At the r²SCAN level, ZnNbO3F [C2/m] shows an elastic modulus c11 of 170 GPa, an elastic modulus c12 of 97.3 GPa, an elastic modulus c13 of 104 GPa, an elastic modulus c22 of 217 GPa, an elastic modulus c23 of 103 GPa and an elastic modulus c33 of 264 GPa.